| Compound | Space group | Theory | Result |
|---|---|---|---|
| orthorhombic strontium peroxide (SrO2) | Pnma | GW (G0W0@r²SCAN) | Z factor at the valence band edge 0.78; Z(CBM) 0.82; calculated band gap with SOC 5.61 eV |
| cubic Ni2Sc2O7 | Fd-3m | GW (G0W0@r²SCAN) | Z factor at the valence band edge 0.68; Z(CBM) 0.68 |
| monoclinic SrCuSbOSe2 | P21/m | GW (G0W0@r²SCAN) | Z factor at the valence band edge 0.71; Z(CBM) 0.78 |
| hexagonal CaCuAs | P63/mmc | GW (G0W0@HSE06) | Z factor at the valence band edge 0.78; Z(CBM) 0.79 |
| sulvanite-type copper tantalum sulfide | P-43m | GW (G0W0@r²SCAN) | Z factor at the valence band edge 0.72; Z(CBM) 0.76 |
| trigonal CdZn3O4 | P3m1 | GW (G0W0@r²SCAN) | Z factor at the valence band edge 0.72; Z(CBM) 0.79 |
| orthorhombic CuAlSeS | I212121 | GW (G0W0@r²SCAN) | Z factor at the valence band edge 0.72; Z(CBM) 0.80 |
| tetragonal Ti2NiRuSb2 | I-42d | GW (G0W0@r²SCAN) | Z factor at the valence band edge 0.72; Z(CBM) 0.70 |
| cubic Ga8SbAs7 | F-43m | GW (G0W0@r²SCAN) | Z factor at the valence band edge 0.76; Z(CBM) 0.77; calculated band gap with SOC 0.84 eV |
| chalcopyrite CuAlS2 | I-42d | GW (G0W0@r²SCAN) | Z factor at the valence band edge 0.72; Z(CBM) 0.80 |
| tetragonal AgCu2AsS4 | I-42m | GW (G0W0@r²SCAN) | Z factor at the valence band edge 0.67; Z(CBM) 0.72 |
| monoclinic Cu2HgGeTeS3 | Cm | GW (G0W0@HSE06) | Z factor at the valence band edge 0.74; Z(CBM) 0.78 |
| monoclinic Ag2HgGeTeSe3 | Cm | GW (G0W0@HSE06) | Z factor at the valence band edge 0.72; Z(CBM) 0.74 |
| triclinic La4Zr3O12 | P-1 | GW (G0W0@r²SCAN) | Z factor at the valence band edge 0.76; Z(CBM) 0.81 |
| monoclinic AgZnGaSe3 | Cm | GW (G0W0@r²SCAN) | Z factor at the valence band edge 0.77; Z(CBM) 0.80 |
| tetragonal Cu4CdZnSn2S8 | P-42m | GW (G0W0@r²SCAN) | Z factor at the valence band edge 0.64; Z(CBM) 0.70 |